Simulation summary

compound  symmetry  system  functional  result
Zn2SSe  Cm  (010) surface, 3.9 Å film  LDA  calculated smallest direct gap 3.413 eV
LiMg2  P-3m1  (10-10) surface, 10.9 Å film  PBEsol  density of states within about 0.2 eV of the Fermi level 0.476 states/eV per atom